DFT results

At the ωB97X-D3(BJ) level, the vapor-phase ligand metathesis of WBr₅ with BCl₃ giving WBr₄Cl and BBrCl₂ shows a transition-state entropy at 298 K and 1 bar (relative to the separated reactants, doublet path, step 1 of 2) of -183.0 J/(mol K) and a zero-point contribution to the transition-state enthalpy (relative to the separated reactants, doublet path, step 1 of 2) of 0.9 kJ/mol.